DFT results

HSE06 (relaxed in HSE06) run on O vacancy holding two H in amorphous InGaZnO4 (cooled at 3 K/ps), 8 sampled sites that can trap electrons, Fermi level at the conduction band minimum (remark: a learned potential made the glass; not checked against measurements) finished: fraction of sites with stable charge state +2 = 100 %